DFT results

half-Heusler ScPdBi (No. 216) by HSE06 => theoretical bandgap energy 0.4 eV